Computed values

HISS run on C occupying one Si site near the interface between (1-100)-oriented 4H-SiC and its SiO2 overlayer, 1.1 Å into the 4H-SiC from interface 1, at a site bonded to 3 C + 1 O (remark: one site in one model; the same calculation in HSE06 missed its lab check) finished: effective correlation energy U (charge 0) = 3.89 eV, effective correlation energy U (charge -1) = -0.20 eV
HISS run on interstitial H near the interface of monoclinic HfO2(001) on amorphous SiO2, 2.3 Å into the monoclinic HfO2 from interface 2, bonded to 1 O at charge +1, bonded to 2 Hf at charge -1 (remark: one site in one model; its depth differs with its charge; the same calculation in HSE06 missed its lab check) finished: effective correlation energy U (charge 0) = -4.40 eV
TASK run on O interstitial near the amorphous SiO2/amorphous InGaZnO4 interface, 3.2 Å into the amorphous InGaZnO4 from interface 2, bonded to 2 In + 1 O at charge +1, bonded to 3 In + 1 Zn at charge -2 (remark: one site in one model; includes a wider rearrangement of the stack; the same calculation in HSE06 missed its lab check) finished: effective correlation energy U (charge 0) = 1.58 eV, effective correlation energy U (charge -1) = -1.42 eV
HSE06 (relaxed in HSE06) run on molecule of O2 occupying an interstice of a low-density amorphous InGaZnO4 network (mass density 5.53 g/cm³), cavity-adjacent position occupied in the 0 charge state by spin-triplet O2, both O atoms uncoordinated by metal (remark: a learned potential made the glass; not checked against measurements, and a related check on crystals missed; one site in one model; includes a lasting rearrangement of the glass) finished: effective correlation energy U = -0.15 eV
TASK run on near-interface V_O in a SiO2/Si3N4 stack, site in the amorphous Si3N4 film, 0.4 Å off interface 2, CN = 2 (Si) (remark: one site in one model; the same calculation in HSE06 missed its lab check) finished: effective correlation energy U (charge +1) = -1.00 eV
HISS run on an N vacancy near the interface of amorphous Al2O3 on amorphous Si3N4, 0.2 Å into the amorphous Si3N4 from interface 2, at a site bonded to 2 Al + 2 Si (remark: one site in one model; the defect moves or rebonds away from this site; includes a wider rearrangement of the stack; not converged with the cell's size; the same calculation in HSE06 missed its lab check) finished: effective correlation energy U (charge +2) = -1.97 eV
HISS run on a-In-Zn-O (In:Zn = 1:2) containing an O_i defect, at a site where it relaxes in charge state 0 to a peroxide ion, with O–Zn bonds of 2.04, 2.05 and 2.11 Å on one O and 2.01 and 2.02 Å on the other (remark: a learned potential made the glass; not checked against measurements, and a related check on crystals missed; a single hole may be bound too weakly; one site in one model) finished: effective correlation energy U = -0.94 eV
HSE06 hybrid DFT run on interstitial O2 molecule in a-InGaZnO of composition In:Ga:Zn = 10:1:1, at a site beside a void where it rests at charge 0 as a triplet O2 molecule, with O bonded to In at 2.54 Å, and O bonded to Zn at 2.39 Å (remark: a learned potential made the glass; not checked against measurements, and a related check on crystals missed; one site in one model) finished: effective correlation energy U = 0.58 eV
HSE06 hybrid DFT run on vacant N site near the interface of Si3N4 on both polar faces of Al0.25Ga0.75N, N-face (000-1) Al0.25Ga0.75N/a-Si3N4 interface 2, site 4.0 Å into the Si3N4, bonded to 3 Si (remark: one site in one model; this method missed its lab check) finished: effective correlation energy U (charge +1) = 2.47 eV
r2SCAN meta-GGA run on O vacancy near the interface of a HfO2 and SiO2 bilayer on Si(001), HfO2 outermost, 0.1 Å into the amorphous HfO2 from interface 2, the first interface of SiO2 with HfO2, at a site bonded to 2 Hf + 1 Si (remark: one site in one model; a nearby site is lower; a lower state of another sort isn't counted; the defect moves or rebonds away from this site; includes a wider rearrangement of the stack; not converged with the cell's size; a lower structure may be missing; the same calculation in HSE06 missed its lab check) finished: effective correlation energy U (charge +1) = -2.33 eV
DD-PBE0 run on N on O's site in amorphous In-Ga-Zn oxide (In:Ga:Zn = 2:2:1), at an O site originally bonded to In at 2.05 Å, In at 2.07 Å, In at 2.14 Å (remark: a learned potential made the glass; not checked against measurements, and a related check on crystals missed; a single hole may be bound too weakly; one site in one model) finished: effective correlation energy U = -0.26 eV
r2SCAN meta-GGA run on oxygen interstitial defect in amorphous In-Ga-Zn oxide of metal composition In:Ga:Zn = 2:1:2, where the defect of charge 0 is a peroxide species, each O coordinated to Zn and In, the first at 2.00 and 2.14 Å, the second at 1.93 and 2.27 Å, respectively (remark: a learned potential made the glass; not checked against measurements, and a related check on crystals missed; a single hole may be bound too weakly; one site in one model) finished: effective correlation energy U = -0.53 eV